We ran LAK + Boltzmann transport with a constant mean free path on cubic ScIr₃B (No. 221) (r2SCAN-relaxed structure) (remark: the same calculation in r2SCAN missed its lab check) and found that its apparent Hall density at T = 295 K based on the magnitude of the average R_H is 18.9 ×10²² cm⁻³ and its ratio of Hall mobility to mean free path (in nm) at 295 K is 0.232 cm² V⁻¹ s⁻¹.

We ran ωB97M-V//r²SCAN+rVV10 on the etch step (*O)2SiF(OH) + HF(g) + NH3(g) → (*O)SiF2(OH) + *OH + NH3(g) (HF breaking the Si-O back bond, with NH3 as the proton's relay) on amorphous SiO2 with 4.1 OH per nm² (at a site where one Si atom starts bonded to F at 1.59, O at 1.59, O at 1.61, O at 1.63 Å, 1.45 nm² cell) (remark: r2SCAN+rVV10 missed its lab check on barriers; one patch of a glass that a learned potential made; one site of one small amorphous model; the reference surface relaxed to a lower form; the surface is metastable, as it has a lower form) and found that its activation energy from the adsorbed state is 0.47 eV, its E_TS relative to the separated reactants is -0.93 eV and its E_TS − E_intermediate for the reverse step is 0.31 eV.

When the reaction of [Sn(H₂O)₅]²⁺ with C₂H₂N₃⁻ in water to give [Sn(C₂H₃N₃)(OH)(H₂O)₂]⁺ and 2 H₂O (ligand, in any protonation state: 1,2,4-triazole) is calculated with r²SCAN-D4/SMD//B3LYP-D4 with 12 explicit outer waters (remark: the same calculation in ωB97M-V/SMD missed its lab check; the method's mean absolute error on like measurements is 1.9 log units), the common logarithm of the equilibrium binding constant at 25 °C is 7.6.

When Cl(ads) on Mo₃Si(110) (Si termination, C₆H₆ precoverage 3.0 nm⁻²) (2.03 nm² of surface per periodic cell) is calculated with rev-vdW-DF2 (remark: this method missed its lab check on clean surfaces; the clean surface's cell may differ in width), the change in adsorption energy relative to the clean surface (positive = weaker binding) is -0.16 eV.

When the reaction O-H* + HfCl4 → O-HfCl3* + HCl at a full inhibitor layer of butylphosphonic acid (bound by BuPO3H2 + OH* → PC4H10O3* + H2O; 4.5 per nm²), less one molecule per cell, on hydroxylated ZrO₂(-111) in the monoclinic phase, with 4.5 bridging OH/nm² (cell footprint 1.33 nm²) is calculated with HSE06-D3(BJ)//r²SCAN+rVV10 (remark: not checked against measurements; from a constrained structure, not a true saddle; the reference layer relaxed to a lower form; the true top may be higher), the apparent activation energy relative to the separated reactants is 0.03 eV, the activation barrier from the adsorbed state is 0.68 eV and the ΔE_TS = E_TS(with inhibitor) − E_TS(without inhibitor), best site on each surface is 2.84 eV.

We ran vdW-DF2 on atomic O adsorbed on bare Pt(111) (coverage 0.94 per nm²) (remark: the same calculation in r2SCAN+rVV10 missed its lab check) and found that its adsorption energy E_ads (negative = exothermic) is -4.00 eV and its energy of adsorption from half an isolated O₂ molecule is -1.30 eV.

We ran ωB97M-V//r²SCAN+rVV10 on the reaction iPrOH → OiPr* + H* (by O-H scission, opening one of the surface's Si-N bonds; iPrOH = isopropanol) on amorphous Si₃N₄ with 4.3×10¹⁴ cm⁻² NH₂ and 4.3×10¹⁴ cm⁻² NH (cell footprint 1.16 nm²) (remark: r2SCAN+rVV10 missed its lab check on barriers; its edge-sharing tetrahedra may be unusually reactive; one patch of a glass that a learned potential made; the slab has a lower form) and found that its activation barrier from the adsorbed state is 1.37 eV and its apparent activation energy relative to the separated reactants is 0.49 eV.

We ran CCSD(T)//ωB97X-D3(BJ) on the gas-phase silylation GeCl4 + SiH2Cl2 → GeCl3SiHCl2 + HCl (remark: not checked against measurements; its basis overbinds saddles with such heavy atoms, so the barrier is probably too low) and found that its ΔH‡(298 K) relative to separated reactants on the singlet surface is 261.7 kJ/mol.

We ran LAK on r²SCAN geometries on an O atom (neighbours In at 2.11 Å (which has 5 O), In at 2.11 Å (6 O), In at 2.14 Å (4 O); 2.98 Å from the defect) at an O vacancy (charge +1; the missing O was bonded to 3 In; nearest metals In at 1.9 Å, In at 2.2 Å, In at 2.3 Å, Ga at 3.0 Å and Zn at 3.1 Å) in amorphous In-Ga-Zn oxide (In:Ga:Zn = 4:2:3) (remark: a learned potential made the glass; it may ionize in a larger cell; this form is never the stable one in HSE06) and found that its local s spin magnetization inside the PAW sphere is 0.006 electrons and its p spin population ρ_p inside the atom's PAW sphere is 0.053 electrons.

We ran r²SCAN ΔSCF on r²SCAN+rVV10 geometries on an N atom (in NH2; bonded to 2 H, and to 2 Mo of the surface) of the adsorbed product of the step NH3 → NH2* + H* (NH3 dissociates at a bond to H) on p(2×1)-O/Mo(110) (0.5 ML, threefold hollow) (surface concentration Γ = 0.89 nm⁻²) (remark: not checked against measurements; the product may have lower forms) and found that its ΔE_B(N 1s) relative to N bound to 3 H in NH₃(g), with the adsorbate-free work function φ added to the Fermi-referenced E_B is -2.44 eV, its initial-state contribution to ΔCEBE(N 1s) w.r.t. N bonded to 3 H in an isolated NH₃ molecule, with the work function φ of the adsorbate-free slab added is 1.95 eV and its screening contribution ΔE_scr to the N 1s XPS shift from N with 3 H nearest neighbours in NH₃ vapour, after adding the surface's pre-adsorption work function is -4.39 eV.

When cyclo-[CH(SiH)CHCHCHCH] on Si-terminated CoSi₂(111) is calculated with optB88-vdW//rev-vdW-DF2 (remark: the same calculation in rev-vdW-DF2 missed its lab check), the E_f [SiH₄(g)/CH₄(g)/H₂(g) reference] is 4.79 eV.

We ran rev-vdW-DF2 on SiClCH₃* on mixed Ru/Si-terminated RuSi(110) (CsCl structure) and found that its d_min(Si–Ru), adsorbate Si to surface Ru is 2.45 Å, its shortest adsorbate-surface Si-Si bond length is 2.92 Å, its C-H bond length of the adsorbed species is 1.10 Å, its C-Si bond length of the adsorbed species is 1.88 Å and its Si-Cl bond length of the adsorbed species is 2.12 Å.

When AlMe2(OiPr) adsorbed on bare bixbyite In2O3(111) (adsorbed as the whole molecule, 0.56 per square nanometre) is calculated with r²SCAN+rVV10 (remark: at best metastable, as a reacted form is lower in r2SCAN+rVV10), the Bader charge on the adsorbate (net, positive for electron loss) is 0.09 e and the adsorbate-induced shift of the vacuum level is 0.08 eV.

When the reaction Si-CH3 + CH3OH → Si-OCH3 + CH4 of one molecule with one Si-CH3 bond in hydrogenated amorphous silicon carbonitride (SiCN:H) with 39% H (modelled as Si36N22C28H54) (at one 1.86 Å bond picked for a low product, with the attacked Si bonded to 1 H, 2 N and 1 C, and the leaving C to 3 H and 1 Si at angles of 105°, 107° and 120° to the bond) is calculated with r²SCAN on r²SCAN+rVV10 geometries (remark: barely checked against measurements; the glass is a bond-switching model; probably about 0.2 eV too low, to judge by coupled cluster on molecules), the transition-state energy relative to the gas-phase molecule and pristine glass is 2.47 eV and the activation barrier ΔE‡ referenced to the molecule's most stable precursor state at the bond is 2.50 eV.

When a Zn atom (neighbours O at 1.97, 1.99, 2.08, 2.11 and 2.27 Å; H at 1.83 Å; nearest metal Zn at 3.12 Å; 1.83 Å from the defect) at interstitial H (charge 0; as H on metal; nearest metals Zn at 1.8 Å, Ga at 2.0 Å, Zn at 2.7 Å, In at 3.1 Å and Ga at 3.1 Å) in a-InGaZnO₄ (cooling rate 270 K/ps) is calculated with LAK on r²SCAN geometries (remark: a learned potential made the glass; the structure isn't a minimum in HSE06; the isotropic part lacks core polarization; this form is never the stable one in HSE06), the isotropic HFCC of ⁶⁷Zn is -51.4 MHz, the smallest-magnitude principal component of the zinc-67 hyperfine interaction is -37.9 MHz, the ⁶⁷Zn hyperfine tensor eigenvalue of second-largest magnitude is -50.3 MHz and the principal value of A(⁶⁷Zn) with the largest magnitude is -66.0 MHz.

When the reaction AlH(EtCp)* → AlH* + (EtCp)* on Al/Ni-terminated NiAl(110) is calculated with RPBE//rev-vdW-DF2 (remark: this method puts whole depositions too far uphill), the energy of reaction with all species adsorbed separately is 0.87 eV.